{"compound": "chalcopyrite GeSb2Zn", "space_group": "I-42d", "method": "r2SCAN", "net magnetization [μB per atom]": 0.00}
{"compound": "tetragonal As7CuIn8S32", "space_group": "I-4", "method": "r2SCAN+rVV10", "maximum local magnetic moment [μB]": 0.32, "magnetisation μ0M [T]": 0.00, "E(lowest non-FM order) − E(FM) [meV per magnetic atom]": -2}
{"compound": "cubic As2Ca4S", "space_group": "Fd-3m", "system": "(1 0 0)-oriented surface", "method": "r2SCAN+rVV10", "remark": "may be polar", "E_surf [J/m^2]": 0.78}
{"compound": "tetragonal ordered CuGa0.5Al0.5Se2", "space_group": "I-4", "method": "HSE06", "theoretical energy gap [eV]": 1.79, "experiment": "CuGa0.5Al0.5Se2 (alloy): band gap = 2.21 eV (single crystal, 10 K, from A exciton series, wavelength-modulated reflectivity)"}
{"compound": "orthorhombic MnTe2", "space_group": "Pnnm", "method": "r2SCAN", "enthalpy of formation [eV per atom]": -0.38, "experiment": "MnTe2 (Pa-3): formation enthalpy = -30 kcal/mol (298 K)"}
{"compound": "monoclinic AsGe3Te6", "space_group": "P21/m", "method": "r2SCAN+rVV10", "volumetric mass density [g/cm³]": 6.09, "energy relative to the most stable decomposition products [meV atom⁻¹]": 81, "E_coh [eV per atom]": 2.99, "density of states at the Fermi energy [per eV per atom]": 0.29}
{"compound": "TaNb2B4", "space_group": "Immm", "method": "RPBE", "remark": "−0.47 eV on another face", "DFT (RPBE) adsorption energy for H* [eV]": -0.76}
{"compound": "triclinic Mg2Pd5Pt4", "space_group": "P-1", "method": "revTPSS", "volumetric mass density [g/cm³]": 13.75, "density of states at the Fermi energy [per eV per atom]": 1.03}